First-principles data

HSE06 gives the (100) face of Ba1 Ge2 Ru2 (#70) (7.9 Å film) a theoretical bandgap energy of 0.0 eV.
r2SCAN gives a Pt_Si center in Fe3 Si1 (#225) (1 in 8) a substitution energy of 0.7 eV.
PBEsol gives Ba1 Ga2 Se4 (#66) a K_0 of 30 GPa.
r2SCAN-L gives a neutral Nb vacancy (16-fold site) in Be3Nb (R-3m) (48-atom cell, Nb-rich) (remark: doubtful: it includes the strain energy of another functional's geometry) an E_f of 3.6 eV.
HSE06 gives Se substituting for Sb in In4GaP3Sb2 (F222) (1 in 6) (remark: doubtful: it includes the strain energy of another functional's geometry) a substitution energy of -0.3 eV.
PBEsol predicts that a Sr_Y center (6-fold site) in X2 phase Y2SiO5 (1 in 8) has a substitution energy of 4.3 eV.
rev-vdW-DF2 predicts that a Pd_Ag center in Ag1 Ti2 (#139) (1 in 9) has a density of electronic states g(E) within roughly 0.4 eV on either side of the Fermi level of 0.822 states/eV per atom.
PBEsol gives Ba6GaBi2 (P-62m) an atomic volume of 42 Å³ per atom.